DFT results

| formula | system | theory | remark | result |
|---|---|---|---|---|
| free-standing (001) slab of antipolar orthorhombic (Pbca) ZrO2 with 6 cation layers | 10.1 × 5.3 × 5.1 Å cell setting, +1.5% equibiaxial strain, adsorbate-free | r2SCAN+rVV10 | not checked against measurements; it may have no barrier to the lower form; only metastable | surface energy σ (mean of both faces, relative to the equally strained crystal) 2.0 J/m^2; E − E_bulk(monoclinic P21/c, unstrained) 601.5 meV per cation; ΔE above the lowest-energy configuration found for the same film 66 meV per cation; magnitude of the vacuum-level offset between the two faces 0.00 eV |
| slab model of the orthorhombic Pbcn Hf0.5Zr0.5O2 (100) surface (free-standing, 6 cation layers) | indexed using lattice parameters 4.9, 5.7 and 5.2 Å, alternating planes of hafnium and zirconium, uptake of 1 HF per 30 Å² cell on each face | PBEsol on r2SCAN+rVV10 geometries | not checked against measurements | surface energy σ (mean of both faces, relative to the crystal and free HF at 0 K) 0.6 J/m^2; energy above the monoclinic bulk (space group P21/c), with HF referenced to the free molecule at 0 K 321.6 meV per cation; parent-crystal ΔE vs. bulk monoclinic (P21/c) 146.2 meV per cation |